wurtzite ZnO, lithium-for-zinc substitution, M_tot = 1 μ_B at q = 0, M_tot = 0 μ_B at q = -1 | DD-r2SCAN (remark: this level is far from its measurements; such values missed their lab check) | effective phonon energy ħΩ in charge state 0, along the 0/-1 configuration coordinate: 24 meV | energy released on relaxing charge state -1 from the equilibrium geometry of charge state 0 to its own: 1.19 eV | Huang–Rhys factor in charge state -1, starting from the geometry of charge state 0: 32 | effective phonon energy ħΩ in charge state -1, along the 0/-1 configuration coordinate: 34 meV | spectral width of the emission at T = 0 K (e⁻ capture, initial q = 0): 0.49 eV
ferroelectric orthorhombic HfO₂, lutetium-for-hafnium substitution, M_tot = 2 μ_B at q = +1, M_tot = 1 μ_B at q = 0 | r2SCAN (remark: the same atoms are lower as another defect; one charge would lose its carrier to a band; such values missed their lab check) | effective phonon energy ħΩ in charge state +1, along the +1/0 configuration coordinate: 19 meV | energy released on relaxing charge state 0 from the equilibrium geometry of charge state +1 to its own: 0.66 eV | Huang–Rhys factor in charge state 0, starting from the geometry of charge state +1: 17 | effective phonon energy ħΩ in charge state 0, along the +1/0 configuration coordinate: 27 meV | spectral width of the emission at T = 0 K (e⁻ capture, initial q = +1): 0.41 eV
beta-Si₃N₄, nitrogen on the silicon site, M_tot = 1 μ_B at q = +2, M_tot = 0 μ_B at q = +1 | HSE06 (remark: a lower electronic state was found; one vibration describes it poorly; such values missed their lab check) | effective phonon energy ħΩ in charge state +2, along the +2/+1 configuration coordinate: 45 meV | Huang–Rhys factor in charge state +1, starting from the geometry of charge state +2: 20 | effective phonon energy ħΩ in charge state +1, along the +2/+1 configuration coordinate: 62 meV | spectral width of the emission at T = 0 K (e⁻ capture, initial q = +2): 0.41 eV
wurtzite GaN [P63mc], interstitial F, net spin 0 μB at charge +1 and 1 μB at charge 0 | HSE06 (remark: one charge is never the lowest (negative U); one vibration describes it poorly; such values missed their lab check) | effective phonon energy ħΩ in charge state +1, along the +1/0 configuration coordinate: 35 meV | effective phonon energy ħΩ in charge state 0, along the +1/0 configuration coordinate: 32 meV
diamond cubic Si [Fd-3m], complex formed by an oxygen interstitial defect and a vacancy, M_tot = 1 μ_B at q = +1, M_tot = 0 μ_B at q = 0 | HISS (remark: a lower electronic state was found; one vibration describes it poorly; such values missed their lab check) | effective phonon energy ħΩ in charge state +1, along the +1/0 configuration coordinate: 19 meV | Huang–Rhys factor in charge state 0, starting from the geometry of charge state +1: 28 | effective phonon energy ħΩ in charge state 0, along the +1/0 configuration coordinate: 13 meV | spectral width of the emission at T = 0 K (e⁻ capture, initial q = +1): 0.11 eV
low quartz (SiO₂), cadmium-for-silicon substitution, M_tot = 1 μ_B at q = +1, M_tot = 0 μ_B at q = 0 | r2SCAN (remark: it has rearranged away from the named sites; the same atoms are lower as another defect; such values missed their lab check) | effective phonon energy ħΩ in charge state +1, along the +1/0 configuration coordinate: 19 meV | energy released on relaxing charge state 0 from the equilibrium geometry of charge state +1 to its own: 0.99 eV | Huang–Rhys factor in charge state 0, starting from the geometry of charge state +1: 32 | effective phonon energy ħΩ in charge state 0, along the +1/0 configuration coordinate: 22 meV | spectral width of the emission at T = 0 K (e⁻ capture, initial q = +1): 0.57 eV
zincblende InP, lithium-for-indium substitution, M_tot = 1 μ_B at q = -1, M_tot = 0 μ_B at q = -2 | HISS (remark: such values missed their lab check) | effective phonon energy ħΩ in charge state -1, along the -1/-2 configuration coordinate: 14 meV | energy released on relaxing charge state -2 from the equilibrium geometry of charge state -1 to its own: 0.54 eV | Huang–Rhys factor in charge state -2, starting from the geometry of charge state -1: 26 | effective phonon energy ħΩ in charge state -2, along the -1/-2 configuration coordinate: 20 meV | spectral width of the emission at T = 0 K (e⁻ capture, initial q = -1): 0.23 eV
orthorhombic Si₂N₂O [Cmc2₁], zinc-for-silicon substitution, spin state with total moment 3 μB for defect charge +1 and 2 μB for defect charge 0, metastable form of the defect at charge 0 | r2SCAN (remark: the spin is unsure; such values missed their lab check) | effective phonon energy ħΩ in charge state +1, along the +1/0 configuration coordinate: 45 meV | energy released on relaxing charge state 0 from the equilibrium geometry of charge state +1 to its own: 0.55 eV | Huang–Rhys factor in charge state 0, starting from the geometry of charge state +1: 7.7 | effective phonon energy ħΩ in charge state 0, along the +1/0 configuration coordinate: 52 meV | spectral width of the emission at T = 0 K (e⁻ capture, initial q = +1): 0.49 eV
β-SiC, vacancy on the silicon sublattice, M_tot = 1 μ_B at q = +1, M_tot = 0 μ_B at q = 0 | r2SCAN (remark: the same atoms are lower as another defect; may be a broken-symmetry spin state; the spin is unsure; one charge would lose its carrier to a band; depends on the cell's size; such values missed their lab check) | effective phonon energy ħΩ in charge state +1, along the +1/0 configuration coordinate: 53 meV | energy released on relaxing charge state 0 from the equilibrium geometry of charge state +1 to its own: 0.13 eV | Huang–Rhys factor in charge state 0, starting from the geometry of charge state +1: 1.5 | effective phonon energy ħΩ in charge state 0, along the +1/0 configuration coordinate: 62 meV | spectral width of the emission at T = 0 K (e⁻ capture, initial q = +1): 0.27 eV
InGaZnO4 [P2/m], Li on Zn's site, with its cations ordered, net spin 1 μB at charge 0 and 0 μB at charge -1 | HISS (remark: such values missed their lab check) | effective phonon energy ħΩ in charge state 0, along the 0/-1 configuration coordinate: 27 meV | energy released on relaxing charge state -1 from the equilibrium geometry of charge state 0 to its own: 1.56 eV | Huang–Rhys factor in charge state -1, starting from the geometry of charge state 0: 46 | effective phonon energy ħΩ in charge state -1, along the 0/-1 configuration coordinate: 31 meV | spectral width of the emission at T = 0 K (e⁻ capture, initial q = 0): 0.48 eV
zincblende Si₀.₅Ge₀.₅, vacancy on the silicon sublattice, ordered compound, not a random alloy, M_tot(q = +1) = 1 μB, M_tot(q = 0) = 0 μB | DD-r2SCAN (remark: the spin is unsure; a lower electronic state was found; such values missed their lab check) | effective phonon energy ħΩ in charge state +1, along the +1/0 configuration coordinate: 8 meV | energy released on relaxing charge state 0 from the equilibrium geometry of charge state +1 to its own: 0.21 eV | Huang–Rhys factor in charge state 0, starting from the geometry of charge state +1: 23 | effective phonon energy ħΩ in charge state 0, along the +1/0 configuration coordinate: 9 meV | spectral width of the emission at T = 0 K (e⁻ capture, initial q = +1): 0.04 eV
monoclinic ordered Hf₀.₅Zr₀.₅O₂ [Pc], magnesium-for-hafnium substitution, M_tot = 1 μ_B at q = -1, M_tot = 0 μ_B at q = -2 | r2SCAN (remark: one charge is never the lowest (negative U); such values missed their lab check) | effective phonon energy ħΩ in charge state -1, along the -1/-2 configuration coordinate: 30 meV | energy released on relaxing charge state -2 from the equilibrium geometry of charge state -1 to its own: 1.17 eV | Huang–Rhys factor in charge state -2, starting from the geometry of charge state -1: 26 | effective phonon energy ħΩ in charge state -2, along the -1/-2 configuration coordinate: 39 meV | spectral width of the emission at T = 0 K (e⁻ capture, initial q = -1): 0.57 eV
monoclinic ZrO2 [P21/c], In on Zr's site, net spin 2 μB at charge +1 and 1 μB at charge 0 | HSE06 (remark: the same atoms are lower as another defect; such values missed their lab check) | effective phonon energy ħΩ in charge state +1, along the +1/0 configuration coordinate: 32 meV | energy released on relaxing charge state 0 from the equilibrium geometry of charge state +1 to its own: 1.19 eV | Huang–Rhys factor in charge state 0, starting from the geometry of charge state +1: 29 | effective phonon energy ħΩ in charge state 0, along the +1/0 configuration coordinate: 35 meV | spectral width of the emission at T = 0 K (e⁻ capture, initial q = +1): 0.53 eV
monoclinic Ga₂O₃, magnesium-for-gallium substitution, at the Ga site with 6 O neighbors (average distance 2.00 Å), spin moment 2 μB in the +1 charge state and 1 μB in the 0 charge state, with the 0 charge state in a metastable structure | DD-r2SCAN (remark: such values missed their lab check) | effective phonon energy ħΩ in charge state +1, along the +1/0 configuration coordinate: 32 meV | energy released on relaxing charge state 0 from the equilibrium geometry of charge state +1 to its own: 1.22 eV | Huang–Rhys factor in charge state 0, starting from the geometry of charge state +1: 28 | effective phonon energy ħΩ in charge state 0, along the +1/0 configuration coordinate: 38 meV
α-Al₂O₃ [R-3c], gallium-for-aluminum substitution, M_tot = 1 μ_B at q = +1, M_tot = 0 μ_B at q = 0 | DD-r2SCAN (remark: such values missed their lab check) | effective phonon energy ħΩ in charge state +1, along the +1/0 configuration coordinate: 49 meV | energy released on relaxing charge state 0 from the equilibrium geometry of charge state +1 to its own: 1.79 eV | Huang–Rhys factor in charge state 0, starting from the geometry of charge state +1: 29 | effective phonon energy ħΩ in charge state 0, along the +1/0 configuration coordinate: 56 meV | spectral width of the emission at T = 0 K (e⁻ capture, initial q = +1): 0.80 eV
rocksalt MgO, sulfur-for-oxygen substitution, M_tot = 0 μ_B at q = +4, M_tot = 1 μ_B at q = +3 | r2SCAN (remark: one charge is never the lowest (negative U); the spin is unsure; an unsure charge correction; one vibration describes it poorly; one charge would lose its carrier to a band; such values missed their lab check) | effective phonon energy ħΩ in charge state +4, along the +4/+3 configuration coordinate: 45 meV | Huang–Rhys factor in charge state +3, starting from the geometry of charge state +4: 110 | effective phonon energy ħΩ in charge state +3, along the +4/+3 configuration coordinate: 30 meV | spectral width of the emission at T = 0 K (e⁻ capture, initial q = +4): 0.66 eV